When a neutral vacant Zn site (Va_Zn) in BaCa2ZnSe4 in Cmcm (supercell size: 32 atoms, reference: pure elements) is calculated with PET-OMat-S (machine-learned potential), the defect formation enthalpy ΔH_f is 2.83 eV.